With r2SCAN+rVV10, we obtain for Si(100)-(2×1), with one Br on each dimer atom, after replacing 0.8 Br per nm² by F (1.18 nm² cell) (remark: from a provisional projection) a mean ICOHP for F-Si pairs where the added F binds to 1 Si of -8.15 eV and a mean BO(F–Si) by ICOBI, added F bonded to 1 Si of 0.67.